Computed values

Q: What does r2SCAN+rVV10 give for a Cl atom (in Cl3Si; bonded to Si, and to Ir of the surface) of reacted Si2Cl6 (split into Cl2Si (on Ir and O), Cl3OSi (with O from the slab, on Ir) and Cl (on Ir)) on Ir(111)-(2×2) with 0.25 ML of O in fcc sites (surface concentration Γ = 0.98 nm⁻²) (remark: other products may be lower)?
A: The Cl-Si bond distance is 2.08 Å, the Cl(adsorbate)-Ir(surface) bond distance is 2.67 Å and the height above the topmost non-hydrogen atom of the adsorbate-free surface is 1.5 Å.

Task: estimate the r2SCAN result for a complex of the Cl interstitial and a substitutional Te dopant (Cl<sub>i</sub>–Te<sub>Si</sub>) in silicon (charge state +1, C1 symmetry, close to Cs) (remark: may depend on the cell's size and k-points).
Answer: bond length r(Cl–Si) in the defect centre 2.072 Å and total magnetic moment (spin contribution) 0 μ_B

Q: What does r2SCAN+rVV10 give for a Cl atom (bonded to Si, and to Ru of the surface; one of 2 alike) of intact adsorbed SiMe2Cl2 on pristine RuAl (110) facet (surface concentration Γ = 1.00 nm⁻²) (remark: at best metastable, as a reacted form is lower)?
A: The Cl-Si bond distance is 2.08 Å, the Cl(adsorbate)-Ru(surface) bond distance is 2.61 Å and the height above the topmost non-hydrogen atom of the adsorbate-free surface is 2.7 Å.

Task: estimate the r2SCAN+rVV10 result for a Cl atom (bonded to Si, and to Hf of the surface; one of 2 alike) of intact adsorbed SiCl4 on clean monoclinic HfO<sub>2</sub>(-111) slab (surface concentration Γ = 0.76 nm⁻²) (remark: at best metastable, as a reacted form is lower).
Answer: Cl-Si bond distance 2.21 Å, Cl(adsorbate)-Hf(surface) bond distance 2.83 Å and height above the topmost non-hydrogen atom of the adsorbate-free surface 1.3 Å